First-principles data

| Compound | System | Theory | Remark | C_Q(²H) [MHz] | EFG asymmetry parameter η |
|---|---|---|---|---|---|
| amorphous In-Ga-Zn oxide (In:Ga:Zn = 3:2:1) | H atom (neighbours Zn at 1.63 Å (which has 3 O), Ga at 1.78 Å (4 O); nearest O at 2.48 and 2.54 Å; H at 1.60 Å) at an O vacancy holding two H (charge +2; as one H on metal and a hydroxyl; the missing O was bonded to 1 In, 1 Ga and 1 Zn; nearest metals Zn at 1.9 Å, Ga at 1.9 Å, In at 2.3 Å, Ga at 3.3 Å and In at 3.7 Å) | r²SCAN | such values missed their lab check, which had only other elements; a learned potential made the glass | 0.076 | 0.27 |
| indium gallium oxide (amorphous, 1 In per 1 Ga) | H atom (neighbours Ga at 1.62 Å (which has 4 O), In at 2.04 Å (5 O); nearest O at 2.41 and 2.42 Å) at interstitial H (charge -1; as H on metal; nearest metals Ga at 1.6 Å, In at 2.0 Å, Ga at 2.7 Å, In at 2.7 Å and Ga at 3.3 Å) | LAK on r²SCAN geometries | such values missed their lab check, which had only other elements; a learned potential made the glass; usually not the lowest form at this charge | 0.084 | 0.17 |
| indium zinc oxide (amorphous, 1 In per 5 Zn) | H atom (of a hydroxyl; nearest O at 0.997 and 1.73 Å; its O has Zn at 1.99 Å (which has 4 O), Zn at 2.15 Å (4 O), Zn at 2.18 Å (5 O)) at interstitial H (charge +1; as a hydroxyl; nearest metals Zn at 2.2 Å, Zn at 2.4 Å, Zn at 2.6 Å, Zn at 2.7 Å and In at 2.8 Å) | HSE06 on r²SCAN geometries | such values missed their lab check, which had only other elements; a learned potential made the glass | 0.205 | 0.04 |
| indium gallium oxide (amorphous, 2 In per 1 Ga) | H atom (neighbours Ga at 1.57 Å (which has 3 O), In at 2.03 Å (4 O); nearest O at 2.59 and 2.65 Å) at an O vacancy holding one H (charge -1; as H on metal; the missing O was bonded to 1 In and 2 Ga; nearest metals In at 1.7 Å, Ga at 1.9 Å, Ga at 2.4 Å, In at 3.2 Å and Ga at 3.4 Å) | HSE06 on r²SCAN geometries | such values missed their lab check, which had only other elements; a learned potential made the glass; it may ionize in a larger cell; metals trap two of the electrons, and in HSE06 such forms are almost never as stable as charge +1 | 0.091 | 0.09 |
| amorphous In-Ga oxide (In:Ga = 1:2) | H atom (of a hydroxyl; nearest O at 0.991 and 1.80 Å; its O has Ga at 1.91 Å (which has 4 O), In at 2.29 Å (6 O), In at 2.33 Å (6 O)) at interstitial H (charge +1; as a hydroxyl; nearest metals Ga at 2.4 Å, Ga at 2.5 Å, In at 2.5 Å, Ga at 2.6 Å and In at 2.8 Å) | HSE06 on r²SCAN geometries | such values missed their lab check, which had only other elements; a learned potential made the glass | 0.218 | 0.01 |
| amorphous indium gallium zinc oxide with an atomic ratio of In:Ga:Zn = 1:1:2 | H atom (of a hydroxyl; nearest O at 0.967 and 2.35 Å; its O has In at 2.18 Å (which has 6 O), In at 2.19 Å (6 O)) at an O vacancy holding two H (charge +2; as one H on metal and a hydroxyl; the missing O was bonded to 1 Ga and 2 Zn; nearest metals Ga at 1.9 Å, Zn at 2.0 Å, Zn at 2.5 Å, Ga at 3.3 Å and Zn at 3.4 Å) | r²SCAN | such values missed their lab check, which had only other elements; a learned potential made the glass | 0.300 | 0.03 |
| amorphous indium gallium zinc oxide with an atomic ratio of In:Ga:Zn = 3:1:1 | H atom (neighbours Zn at 1.63 Å (which has 3 O), Ga at 1.79 Å (4 O); nearest O at 2.47 and 2.49 Å) at interstitial H (charge -1; as H on metal; nearest metals Zn at 1.6 Å, Ga at 1.8 Å, In at 3.1 Å, In at 3.3 Å and In at 3.3 Å) | r²SCAN | such values missed their lab check, which had only other elements; a learned potential made the glass; usually not the lowest form at this charge | 0.066 | 0.32 |
| gallium zinc oxide (amorphous, 1 Ga per 2 Zn) | H atom (of a hydroxyl; nearest O at 1.011 and 1.56 Å; its O has Ga at 1.90 Å (which has 4 O), Zn at 2.04 Å (4 O), Zn at 2.26 Å (5 O)) at interstitial H (charge +1; as a hydroxyl; nearest metals Zn at 2.3 Å, Zn at 2.5 Å, Ga at 2.6 Å, Zn at 2.8 Å and Zn at 2.9 Å) | r²SCAN | such values missed their lab check, which had only other elements; a learned potential made the glass | 0.166 | 0.05 |
| gallium zinc oxide (amorphous, 5 Ga per 1 Zn) | H atom (of a hydroxyl; nearest O at 1.009 and 1.55 Å; its O has Ga at 2.03 Å (which has 5 O), Zn at 2.09 Å (5 O), Ga at 2.10 Å (4 O)) at interstitial H (charge -1; as a hydroxyl; nearest metals Ga at 2.3 Å, Ga at 2.4 Å, Ga at 2.4 Å, Zn at 2.7 Å and Ga at 3.1 Å) | r²SCAN | such values missed their lab check, which had only other elements; a learned potential made the glass; metals trap two of the electrons; includes a lasting rearrangement of the glass | 0.172 | 0.14 |
| amorphous InGaZnO4 (cooled at 270 K/ps) | H atom (neighbours Ga at 1.76 Å (which has 5 O), In at 2.02 Å (5 O); nearest O at 2.46 and 2.56 Å) at an O vacancy with one H 3.6 Å away (charge -1; as H on metal; the missing O was bonded to 2 In and 1 Ga; the metals nearest to the vacant site are Zn at 1.5 Å, In at 1.9 Å, Zn at 2.1 Å, Zn at 2.6 Å and Ga at 3.0 Å) | HSE06 on r²SCAN geometries | such values missed their lab check, which had only other elements; a learned potential made the glass; metals trap two of the electrons, and in HSE06 such forms are almost never as stable as charge +1; includes a lasting rearrangement of the glass | 0.063 | 0.04 |
| indium zinc oxide (amorphous, 1 In per 3 Zn) | H atom (neighbours Zn at 1.58 Å (which has 3 O); nearest O at 2.69 and 2.85 Å) at an O vacancy holding one H (charge -1; as H on metal; the missing O was bonded to 2 In and 2 Zn; nearest metals Zn at 2.1 Å, In at 2.2 Å, In at 2.3 Å, Zn at 2.8 Å and Zn at 3.0 Å) | r²SCAN | such values missed their lab check, which had only other elements; a learned potential made the glass; it may ionize in a larger cell; metals trap two of the electrons, and in HSE06 such forms are almost never as stable as charge +1 | 0.064 | 0.06 |
| amorphous In-Ga oxide (In:Ga = 3:1) | H atom (of a hydroxyl; nearest O at 0.973 and 2.40 Å; its O has In at 2.16 Å (which has 6 O), In at 2.24 Å (4 O)) at interstitial H (charge -1; as a hydroxyl; nearest metals In at 2.5 Å, Ga at 2.7 Å, In at 2.8 Å, In at 2.8 Å and In at 3.1 Å) | HSE06 on r²SCAN geometries | such values missed their lab check, which had only other elements; a learned potential made the glass; metals trap two of the electrons, and in HSE06 such forms are almost never as stable as charge +1 | 0.280 | 0.03 |
| amorphous In-Ga-Zn oxide (In:Ga:Zn = 2:1:2) | H atom (neighbours In at 1.92 Å (which has 5 O), In at 1.92 Å (4 O); nearest O at 2.52 and 2.71 Å) at an O vacancy holding one H (charge -1; as H on metal; the missing O was bonded to 3 In and 1 Ga; nearest metals Ga at 1.8 Å, In at 2.2 Å, In at 2.4 Å, In at 2.5 Å and Ga at 3.4 Å) | r²SCAN | such values missed their lab check, which had only other elements; a learned potential made the glass; it may ionize in a larger cell; metals trap two of the electrons, and in HSE06 such forms are almost never as stable as charge +1; the sign means little, as η is near 1 | -0.034 | 0.92 |
| amorphous indium gallium zinc oxide with an atomic ratio of In:Ga:Zn = 5:1:3 | H atom (of a hydroxyl; nearest O at 1.102 and 1.32 Å; its O has Ga at 1.91 Å (which has 5 O), Zn at 2.00 Å (4 O), Zn at 2.10 Å (5 O)) at interstitial H (charge -1; as a hydroxyl; nearest metals Ga at 2.3 Å, Zn at 2.4 Å, In at 2.7 Å, Zn at 2.8 Å and In at 2.9 Å) | r²SCAN | such values missed their lab check, which had only other elements; a learned potential made the glass; it may ionize in a larger cell; metals trap two of the electrons, and in HSE06 such forms are almost never as stable as charge +1; includes a lasting rearrangement of the glass | 0.058 | 0.19 |
| amorphous indium gallium zinc oxide with an atomic ratio of In:Ga:Zn = 4:1:1 | H atom (neighbours In at 1.78 Å (which has 4 O), In at 1.93 Å (4 O); nearest O at 2.32 and 2.37 Å; H at 2.16 Å) at an O vacancy holding two H (charge 0; as two H on metals; the missing O was bonded to 3 In; nearest metals In at 2.1 Å, In at 2.2 Å, In at 2.2 Å, In at 3.0 Å and In at 3.4 Å) | r²SCAN | such values missed their lab check, which had only other elements; a learned potential made the glass | 0.077 | 0.12 |
| amorphous indium gallium zinc oxide with an atomic ratio of In:Ga:Zn = 1:3:6 | H atom (neighbours Zn at 1.66 Å (which has 3 O), Zn at 1.68 Å (3 O); nearest O at 2.78 and 2.96 Å) at an O vacancy holding one H (charge +1; as H on metal; the missing O was bonded to 4 Zn; nearest metals Zn at 2.0 Å, Zn at 2.0 Å, Zn at 2.9 Å, Zn at 2.9 Å and Zn at 3.3 Å) | LAK on r²SCAN geometries | such values missed their lab check, which had only other elements; a learned potential made the glass | 0.050 | 0.88 |
| amorphous indium gallium zinc oxide with an atomic ratio of In:Ga:Zn = 1:2:1 | H atom (neighbours Ga at 1.54 Å (which has 3 O); nearest O at 2.73 and 2.85 Å) at interstitial H (charge -1; as H on metal; nearest metals Ga at 1.5 Å, Ga at 2.6 Å, Ga at 2.8 Å, Ga at 3.4 Å and Zn at 3.4 Å) | LAK on r²SCAN geometries | such values missed their lab check, which had only other elements; a learned potential made the glass; usually not the lowest form at this charge; includes a lasting rearrangement of the glass | 0.086 | 0.03 |
| indium zinc oxide (amorphous, 2 In per 1 Zn) | H atom (of a hydroxyl; nearest O at 0.987 and 1.71 Å; its O has Zn at 1.99 Å (which has 4 O), In at 2.15 Å (5 O), Zn at 2.32 Å (5 O)) at interstitial H (charge +1; as a hydroxyl; nearest metals Zn at 2.3 Å, Zn at 2.4 Å, In at 2.7 Å, Zn at 2.9 Å and In at 2.9 Å) | LAK on r²SCAN geometries | such values missed their lab check, which had only other elements; a learned potential made the glass | 0.224 | 0.04 |
| amorphous indium gallium zinc oxide with an atomic ratio of In:Ga:Zn = 2:1:1 | H atom (neighbours In at 1.77 Å (which has 4 O), In at 2.30 Å (4 O); nearest O at 2.49 and 2.51 Å) at an O vacancy with one H 2.6 Å away (charge -1; as H on metal; the missing O was bonded to 2 In and 2 Zn; the metals nearest to the vacant site are Zn at 1.6 Å, In at 1.9 Å, In at 2.1 Å, Zn at 2.5 Å and Zn at 3.5 Å) | r²SCAN | such values missed their lab check, which had only other elements; a learned potential made the glass; metals trap two of the electrons, and in HSE06 such forms are almost never as stable as charge +1 | 0.062 | 0.06 |
| amorphous-phase Ga₂O₃ | H atom (of a hydroxyl; nearest O at 0.976 and 1.94 Å; its O has Ga at 1.91 Å (which has 4 O), Ga at 2.05 Å (6 O), Ga at 2.30 Å (6 O)) at interstitial H (charge +1; as a hydroxyl; nearest metals Ga at 2.3 Å, Ga at 2.4 Å, Ga at 2.7 Å, Ga at 2.7 Å and Ga at 3.0 Å) | HSE06 on r²SCAN geometries | such values missed their lab check, which had only other elements; a learned potential made the glass | 0.263 | 0.06 |
| amorphous In-Ga-Zn oxide (In:Ga:Zn = 2:1:3) | H atom (neighbours In at 1.79 Å (which has 4 O), In at 2.31 Å (5 O); nearest O at 2.43 and 2.63 Å) at an O vacancy holding one H (charge +1; as H on metal; the missing O was bonded to 3 In and 1 Zn; nearest metals In at 2.0 Å, Zn at 2.3 Å, In at 2.4 Å, In at 2.5 Å and Zn at 2.8 Å) | r²SCAN | such values missed their lab check, which had only other elements; a learned potential made the glass | 0.047 | 0.21 |
| indium gallium oxide (amorphous, 1 In per 5 Ga) | H atom (of a hydroxyl; nearest O at 1.005 and 1.54 Å; its O has Ga at 1.91 Å (which has 4 O), Ga at 2.03 Å (5 O)) at interstitial H (charge -1; as a hydroxyl; nearest metals Ga at 2.5 Å, Ga at 2.5 Å, Ga at 2.6 Å, Ga at 2.6 Å and Ga at 2.9 Å) | LAK on r²SCAN geometries | such values missed their lab check, which had only other elements; a learned potential made the glass; metals trap two of the electrons, and in HSE06 such forms are almost never as stable as charge +1; includes a lasting rearrangement of the glass | 0.173 | 0.13 |
| amorphous indium gallium zinc oxide with an atomic ratio of In:Ga:Zn = 1:4:1 | H atom (neighbours Ga at 1.54 Å (which has 3 O); nearest O at 2.50 and 2.58 Å) at interstitial H (charge -1; as H on metal; nearest metals Ga at 1.5 Å, Ga at 2.6 Å, Ga at 2.6 Å, In at 2.9 Å and Zn at 3.2 Å) | r²SCAN | such values missed their lab check, which had only other elements; a learned potential made the glass; usually not the lowest form at this charge; includes a lasting rearrangement of the glass | 0.079 | 0.05 |
| amorphous In-Zn oxide (In:Zn = 5:1) | H atom (of a hydroxyl; nearest O at 0.993 and 1.79 Å; its O has In at 2.12 Å (which has 5 O), In at 2.21 Å (6 O)) at interstitial H (charge +1; as a hydroxyl; nearest metals In at 2.6 Å, In at 2.7 Å, In at 2.8 Å, In at 2.9 Å and In at 3.1 Å) | HSE06 on r²SCAN geometries | such values missed their lab check, which had only other elements; a learned potential made the glass | 0.214 | 0.07 |
| amorphous Ga-Zn oxide (Ga:Zn = 1:1) | H atom (of a hydroxyl; nearest O at 0.976 and 2.14 Å; its O has Zn at 1.92 Å (which has 4 O), Zn at 2.11 Å (4 O), Zn at 2.21 Å (4 O)) at interstitial H (charge +1; as a hydroxyl; nearest metals Zn at 2.4 Å, Zn at 2.4 Å, Zn at 2.4 Å, Zn at 2.7 Å and Ga at 2.7 Å) | r²SCAN | such values missed their lab check, which had only other elements; a learned potential made the glass | 0.267 | 0.06 |
| gallium zinc oxide (amorphous, 1 Ga per 5 Zn) | H atom (of a hydroxyl; nearest O at 0.992 and 1.59 Å; its O has Zn at 2.01 Å (which has 4 O), Zn at 2.04 Å (4 O), Zn at 2.11 Å (4 O)) at interstitial H (charge -1; as a hydroxyl; nearest metals Zn at 2.4 Å, Ga at 2.4 Å, Zn at 2.5 Å, Zn at 2.7 Å and Zn at 2.7 Å) | r²SCAN | such values missed their lab check, which had only other elements; a learned potential made the glass; metals trap two of the electrons, and in HSE06 such forms are almost never as stable as charge +1; includes a lasting rearrangement of the glass | 0.202 | 0.01 |
| amorphous Ga-Zn oxide (Ga:Zn = 2:1) | H atom (neighbours Ga at 1.59 Å (which has 3 O), Zn at 1.92 Å (4 O); nearest O at 2.52 and 2.72 Å) at an O vacancy holding two H (charge +2; as one H on metal and a hydroxyl; the missing O was bonded to 2 Ga and 1 Zn; nearest metals Ga at 1.7 Å, Zn at 2.0 Å, Ga at 2.5 Å, Zn at 2.9 Å and Ga at 3.1 Å) | HSE06 on r²SCAN geometries | such values missed their lab check, which had only other elements; a learned potential made the glass; includes a lasting rearrangement of the glass | 0.074 | 0.28 |
| indium zinc oxide (amorphous, 1 In per 2 Zn) | H atom (neighbours Zn at 1.66 Å (which has 4 O), Zn at 1.67 Å (3 O); nearest O at 2.50 and 2.58 Å) at an O vacancy holding one H (charge +1; as H on metal; the missing O was bonded to 5 Zn; nearest metals Zn at 1.9 Å, Zn at 2.0 Å, Zn at 2.1 Å, Zn at 2.4 Å and Zn at 2.5 Å) | HSE06 on r²SCAN geometries | such values missed their lab check, which had only other elements; a learned potential made the glass | 0.065 | 0.41 |